## (001) orthorhombic dicalcium stannide surface, thickness t = 9.6 Å
PBE+D3(BJ) results
remark: doubtful: it includes the strain energy of another functional's geometry
surface energy σ: 1.13 J/m²

## (010) TlGaAlP$_{3}$ surface (Imm2), thickness t = 4.0 Å
r²SCAN+D3(BJ) results
remark: doubtful: it includes the strain energy of another functional's geometry
surface energy σ: 0.74 J/m²

## (111) antifluorite lithium selenide surface, thickness t = 6.9 Å
PET-OMat-S (machine-learned potential) results
surface energy σ: 0.28 J/m²

## ZnCdO2 (P4/mmm), (110) surface, 6.8 Å film
PET-OMAD-S (machine-learned potential) results
surface energy σ: 0.48 J/m²